According to PBEsol on HSE06 geometries, a sodium-for-zinc substitution adjacent to an oxygen-site vacancy (Na_Zn–V_O) in ZnO (zinc(II) oxide) (charge 0, spin 1/2, about Cs symmetry, nucleus: Zn with 3 O at 1.93 Å, 3.36 Å from the atom with the most spin) (remark: this charge is never the stable one) has a ⁶⁷Zn quadrupolar coupling constant C_Q of 47.8 MHz and a ∫(ρ↑ − ρ↓) dV over the atom's Voronoi cell of 0.127 electrons.

At the DFT (r2SCAN) level, an ordered alloy with Au on 1 of 16 Mo sites in Mo (Im-3m) (neutral Mo15Au cell of symmetry Pm-3m, in tension along [100], other stresses relaxed) shows a length of the most stretched Mo–Mo bond at 11.2% tensile strain of 3.662 Å, a length of the most stretched Mo–Mo bond at 12.5% tensile strain of 3.716 Å and a length of the most stretched Mo–Mo bond at 15% tensile strain of 3.818 Å.

According to r²SCAN on r²SCAN+rVV10 geometries, one triplet O2 molecule in amorphous MgSiO3 (at one cell's bottleneck, in a ring of 2 Mg, 4 Si and 6 O atoms, centred 2 Å from the nearest atom of the undisturbed glass, closest contact O to O 2.31 Å) (remark: not checked against measurements; a learned potential made the glass; bonds of the glass change; the search can miss sites where the gas takes an electron or reacts; a lower path may be missing) has a percolation barrier for permeation through the glass, measured from the free gas of 2.63 eV and an activation energy for diffusion, from the most stable site to the top of the easiest path through the glass of 2.23 eV.

At the transition-state theory on RPBE with PBEsol's prefactor level, a single Co adatom on Ru(0001) with 0.25 ML Cr substituted into the top layer (remark: not checked against measurements; a lower route may have been missed; the added element's arrangement is assumed) shows a single-path hopping rate in the most favourable direction at 25 °C of 1.5e+06 s⁻¹, a single-path hopping rate in the most favourable direction at 100 °C of 2.8e+07 s⁻¹, a single-path hopping rate in the most favourable direction at 250 °C of 7.5e+08 s⁻¹ and a single-path hopping rate in the most favourable direction at 400 °C of 4.7e+09 s⁻¹.

According to DFT (r2SCAN), W-doped rutile GeO2 (P42/mnm) with 6.25% of the Ge sites substituted (2.2×10²¹ cm⁻³) (periodic array of neutral dopants, at the undoped r2SCAN lattice, a competing form, site symmetry mmm) (remark: not checked against measurements) has an energy relative to the preferred form with site symmetry mmm of 0.240 eV, an average distance from W to its nearest neighbors of 1.962 Å, a minimum nearest-neighbour distance of W of 1.947 Å, a max. W NN distance of 1.970 Å and a W offset from the regular lattice position of 0.00 Å.

According to G0W0@ωB97X-D3(BJ)//ωB97X-D3(BJ), gaseous Ga(CF3)2 (name: bis(trifluoromethyl)gallium) (remark: not checked against measurements) has an IE of occupied level 7, numbered from the top with degenerate levels merged of 15.8 eV, an IE of occupied level 8, numbered from the top with degenerate levels merged of 16.8 eV, an IE of occupied level 9, numbered from the top with degenerate levels merged of 19.1 eV, an IE of occupied level 10, numbered from the top with degenerate levels merged of 19.9 eV, an IE of occupied level 11, numbered from the top with degenerate levels merged of 20.0 eV and an IE of occupied level 12, numbered from the top with degenerate levels merged of 20.0 eV.

According to LAK on r²SCAN geometries, a hydroxyl's H at interstitial H (charge -1; with two electrons trapped on metals) in amorphous In-Ga-Zn oxide (In:Ga:Zn = 5:1:6) (remark: such values missed their lab check, which had only other elements; a learned potential made the glass; most sites may ionize in a larger cell; some sites aren't minima in HSE06; most sites include a lasting rearrangement of the glass; most sites are probably less stable than at charge +1) has a site-averaged ²H NMR quadrupolar coupling magnitude C_Q (8 sites whose oxygen is bonded to 1 indium and 1 zinc neighbours) of 0.246 MHz and a site-averaged ²H NMR quadrupolar coupling magnitude C_Q (7 sites whose oxygen is bonded to 1 indium and 2 zinc neighbours) of 0.248 MHz.

At the HSE06 on r²SCAN geometries level, an O atom (bonded to 3 Ga; 3.69 Å from the defect) at interstitial H (charge +1; as a hydroxyl; nearest metals Ga at 2.3 Å, Ga at 2.5 Å, Ga at 2.5 Å, Ga at 2.9 Å and Zn at 3.0 Å) in a-In–Ga–Zn–O with cation ratio In:Ga:Zn = 2:3:1 (remark: such values missed their lab check; a learned potential made the glass; includes a lasting rearrangement of the glass) shows a ¹⁷O NMR quadrupolar coupling parameter C_Q of 5.66 MHz.

At the HSE06 ΔSCF level, a Si atom (bonded to 3 C at 1.90 to 1.96 Å and 1 Si at 2.49 Å; 1.9 Å from the defect's centre; 6.4 Å into the 4H-SiC from the interface at the C face (000-1) of 4H-SiC) at a C vacancy (charge -2; 6.4 Å into the 4H-SiC from the interface at the Si face (0001) of 4H-SiC) in a stack of SiO2 on the {0001} faces of 4H-SiC (remark: atoms' shifts narrowly missed their lab check; one small model of the interface; the frozen core made Si's shifts 12% too large in test molecules) shows a ΔBE(Si 2p) vs. the interior average of defect-free 4H-SiC of -1.76 eV.

According to RPBE on r²SCAN geometries, the Si recoil in SiO2 (silicon dioxide) (α-quartz structure, bonded to 4 O, 180-atom cell at 0 K, kicked along [-0.41 0.18 0.24 -1], 51° from pointing at a bonded neighbour, on a line that passes 1.2 Å from the O atom 1.1 Å ahead, one trajectory after a recoil of 32.6 eV) (remark: not checked against measurements) has a maximum potential energy along the trajectory relative to the perfect crystal of 22.14 eV.

At the DFT (r2SCAN) level, niobium diffusion via vacancies in CuAl2 (copper dialuminide) (I4/mcm) (on Al's site, paired with a vacancy of Al) shows a net Bader charge of the Nb atom in the transition state of 0.55 e, a m_Nb at the TS of 0 μ_B, a relaxation volume at the saddle point of -4.2 Å³, a nearest niobium-copper distance at the transition state of 2.51 Å and a nearest niobium-aluminum distance at the transition state of 2.78 Å.

According to r²SCAN+rVV10, the etch step (*Ge)3Ge(CH3) + H2O(g) → (*Ge)2Ge(CH3)(OH) + *GeH (H2O breaking the Ge-Ge back bond) on Ge(111) with a single hydrogen atom chemisorbed on each first-layer germanium atom (1.25 nm² cell) has a dipole change Δμ per cell along the outward surface normal (TS minus starting surface) of 0.12 e Å, a Hirshfeld charge at the saddle point on the O atom taking part in the reaction of -0.20 e, a Hirshfeld charge at the saddle point on the H atom taking part in the reaction of 0.01 e and a dipole change Δμ per cell along the outward surface normal (adsorbed-product state minus starting surface) of 0.12 e Å.

At the HISS + one-dimensional multiphonon theory with HSE06 coupling level, an osmium-for-titanium substitution (Os_Ti) in rutile (titania) (net spin 2 μB at charge +2 and 3 μB at charge +1) (remark: the carrier changes its orbital on the way; depends on the cell's size; other routes probably dominate; depends on where the coupling is taken; such values missed their lab check badly, and real capture can be far faster) shows an electron capture cross-section σ_n at 300 K via direct multiphonon emission, defect charge q = +2 before capture of 4e-24 cm².

At the ωB97M-V//ωB97X-D3(BJ) level, the gas-phase dissociation YH(OiPr)2⁻ → Y(OiPr)2 + H⁻ (remark: not checked against measurements) shows a fragmentation energy at 0 K of 2.72 eV.

According to hybrid DFT (HSE06), Mn on Si's site in 3C-SiC (F-43m) (3C polytype, charge +1, spin 1, about Td symmetry, nucleus: Si with 4 C at 1.88 to 1.91 Å, 3.1 Å from the atom with the most spin, mean of 12 alike) (remark: may be spin-contaminated) has a ∫(ρ↑ − ρ↓) dV over the atom's Voronoi cell of 0.009 electrons, a N_s↑ − N_s↓ in the atom's PAW sphere of 0.003 electrons, a N_p↑ − N_p↓ in the atom's PAW sphere of 0.006 electrons and a N_d↑ − N_d↓ in the atom's PAW sphere of -0.002 electrons.

At the hybrid DFT (HSE06) level, a magnesium-for-aluminum substitution adjacent to an yttrium-for-aluminum substitution (Mg_Al–Y_Al) in alpha-aluminum oxide (R-3c) (charge 0, spin 1/2, about C1 symmetry, nucleus: Al with 6 O at 1.80 to 1.99 Å, 1.97 Å from the atom with the most spin) (remark: the sign means little, as η is near 1) shows a ²⁷Al quadrupolar coupling constant of 3.84 MHz and an EFG asymmetry parameter η of 0.96.

According to TASK on r²SCAN geometries, Ga-site-doped GaAs (F-43m) with 3.4×10²⁰ Ca atoms per cm³ (1.56% of that sublattice) (periodic array of neutral dopants, at the undoped r2SCAN lattice, no spin-orbit coupling) (remark: not checked against measurements) has a free-hole count per dopant of 1.

According to hybrid DFT (HSE06), Be on C's site in C (Fd-3m) (charge 0, spin 1, about Cs symmetry, nucleus: C with 4 C at 1.50 to 1.55 Å, 1.5 Å from the atom with the most spin, mean of 2 alike, the higher in isotropic coupling's size of 2 such) has an A(¹³C) principal value (smallest in magnitude) of -2.46 MHz, a middle principal component of the carbon-13 HFC tensor (ordered by magnitude) of -6.45 MHz, an A(¹³C) principal value (largest in magnitude) of -7.03 MHz and a part of the ¹³C hyperfine constant a_iso due to core-electron spin polarization of -0.49 MHz.

At the DFT (r2SCAN) level, iron in an interstitial position (Fe_i) in MgO (magnesia) (in the lowest form on its migration path) (remark: a rival form or path lies close; the supercell may bias an open shell's anisotropy; not checked against measurements) shows a P_min (q = 0), lowest principal value of the elastic dipole tensor P_ij (P > 0 for expansion) of 21.8 eV, an intermediate principal elastic dipole component, charge 0 (sign convention: positive = expansive) of 25.1 eV and a P_1 in the 0 charge state (elastic dipole principal values ordered P_1 ≥ P_2 ≥ P_3, positive for dilatation of the crystal) of 39.2 eV.

At the BEEF-vdW on rev-vdW-DF2 geometries level, an ordered monolayer of the carboxylic acid C13H26O2 (R-COOH → RCOO* + ½ H2, R = dodecyl) on bare Ti(0001) (3.85 molecules per nm², 2 per cell) (remark: this kind of calculation missed its lab check; r2SCAN+rVV10's magnetism here may be an artefact; such changes were mostly too negative; a carboxylate has bent over, and binds through its carbon too; without spin, though the layer may be magnetic) shows a ΔΦ of -1.31 eV.

According to RPBE-D3(0) on r²SCAN+rVV10 geometries, one Se atom on freestanding graphene with a di-vacancy (remark: barely checked against measurements) has an E(host) + E(free atom) − E(host + atom) at the lowest-energy site of 3.72 eV.

At the r²SCAN with HSE06 band edges level, nitrogen in an interstitial position (N_i) in sphalerite (zinc sulphide) (remark: a lower state may be missing; such peaks were too low in GaN) shows a PL peak position for radiative electron capture by the +1 charge state of 1.57 eV.

According to DFT (r2SCAN), a Ga atom (bonded to 4 O at 1.82 to 1.89 Å) (the lower in coupling of 2 such) in amorphous ternary oxide containing gallium and zinc in a mole ratio of 1 to 1 (defect-free, quenched sample 6) (remark: such values missed their lab check; a learned potential made the glass) has a C_Q(⁷¹Ga) of 14.8 MHz and an EFG asymmetry parameter η of 0.41.

According to transition-state theory on r²SCAN+rVV10, the reaction Si-O + NH3 → Si-NH2 + H-O of one molecule with one Si-O bond in amorphous-phase HfSiO4 (at one 1.62 Å bond picked as typical, with the attacked Si bonded to 4 O, and the leaving O to 2 Si at an angle of 138° to the bond) (remark: not checked against measurements; a learned potential made the glass; other bonds change too; may be several orders of magnitude too high; the search is unsure in glasses with a metal; no tunnelling or back reaction) has a lg r at 25 °C (reaction frequency r per bond in s⁻¹, gas uptake equilibrated at 1 bar) of -32.1.

At the r²SCAN with half a core hole level, an O atom (neighbours Ga at 1.86 Å (which has 4 O), Ga at 1.86 Å (4 O), In at 2.19 Å (5 O); 3.72 Å from the defect) at an O vacancy (charge 0; the missing O was bonded to 1 In and 2 Ga; nearest metals Ga at 1.6 Å, In at 1.7 Å, Ga at 1.9 Å, Ga at 3.0 Å and Ga at 3.4 Å) in amorphous In-Ga oxide (In:Ga = 1:2) (1 eV broadening, energy scale calibrated to ZnO's measured peak) (remark: such values missed their lab check; a learned potential made the glass) shows an onset energy of the oxygen K-edge NEXAFS spectrum at the 0.25 Mb level of 532.26 eV, an O K-edge XAS centroid (528–548 eV) of 539.07 eV, a photon energy of the 1st of 5 absorption maxima at the oxygen K edge of 533.7 eV, a position of the 2nd of 5 oxygen K-edge absorption peaks of 535.8 eV, an O K-edge absorption peak energy (3rd of 5 peaks) of 538.1 eV and a position of the 4th of 5 absorption peaks at the O K edge of 541.2 eV.

According to r²SCAN-D4/SMD//B3LYP-D4, Si-O bond scission in SiF3-OAl(OH)2(H2O) (Al silicate cluster model) by aqueous F⁻ (3 further explicit waters, etchant at 1 mol/L, associative path) (remark: this method missed its lab check; includes the metal's uptake of water; the metal may hold too few waters; forms with a further bridge, which can be much lower, were left out) has an Int3 adduct free energy vs. free reactants (25 °C) of -37.3 kJ/mol, a G_rel of the 4th intermediate (adduct, 25 °C, separated reactants as reference) of -29.9 kJ/mol, a relative Gibbs energy of transition state 5 (Si–O scission, 25 °C, separated reactants = 0) of -7.2 kJ/mol and a ΔG_PC relative to isolated reactants (T = 25 °C) of -25.6 kJ/mol.

According to DFT (r2SCAN), a Zn atom (bonded to 4 O at 1.95 to 2.09 Å) in amorphous Ga-Zn oxide (Ga:Zn = 2:1) (defect-free, quenched sample 4) (remark: such values missed their lab check; a learned potential made the glass) has a C_Q (e²qQ/h) of ⁶⁷Zn of 13.2 MHz and an EFG asymmetry parameter η of 0.87.

At the RPBE on rescaled r²SCAN geometries level, a free-standing 2.32 nm thick (0001) film of VSi2 (P6222) (11 atomic layers, 300 K, current along [10-10]) (remark: not checked against measurements) shows a Sharvin conductance per unit width with E_F shifted by -0.2 eV of 9.56 G₀/nm, a Sharvin conductance per unit width with E_F shifted by -0.1 eV of 8.71 G₀/nm, a Sharvin conductance per unit width with E_F shifted by +0.1 eV of 9.27 G₀/nm and a Sharvin conductance per unit width with E_F shifted by +0.2 eV of 8.12 G₀/nm.

According to HISS, a regular Si atom (as a self-trapping site) near the interface of SiO2 on Si(001) (model 2) (2.2 Å into the amorphous SiO2 from interface 2, at a site bonded to 4 O, Fermi level at the VBM of Si) (remark: one site in one model; not checked against measurements) has a relative formation energy at q = 0, referenced to the neutral site as built of 0.00 eV.

At the rev-vdW-DF2 level, Ta(CH3O)2(NH2) adsorbed on the N-terminated (10-11) surface of ε-TaN shows a shortest Ta-N distance (adsorbate Ta, surface N) of 2.06 Å, a shortest tantalum-tantalum bond from adsorbate to surface of 2.89 Å, a shortest O-Ta distance (adsorbate O, surface Ta) of 2.06 Å, a shortest N-Ta distance (adsorbate N, surface Ta) of 2.29 Å, a maximum Ta–O bond distance in the adsorbate of 2.12 Å and a maximum C–O bond distance in the adsorbate of 1.43 Å.

At the DFT (LDA) level, tetragonal (P42/nmc) HfO2 with Y on 6.25% of the cation sites and P on 6.25% of the cation sites (stress-free, one quasi-random Hf28Y2P2O64 cell) (remark: not checked against measurements; the tetragonal cell is distorted, and is tetragonal only on average) shows a mean high-frequency relative permittivity of 4.97.

At the DFT (r2SCAN) level, a selenium-for-arsenic substitution adjacent to a gallium-site vacancy (Se_As–V_Ga) in GaAs (gallium(III) arsenide) (charge -2, atom: Ga with 3 As at 2.45 to 2.46 Å and 1 Se at 2.48 Å, 2.5 Å from the defect) shows a ground-state Bader charge of Ga of 0.72 e and a Bader charge difference Δq of Ga (defective minus pristine crystal) of 0.05 e.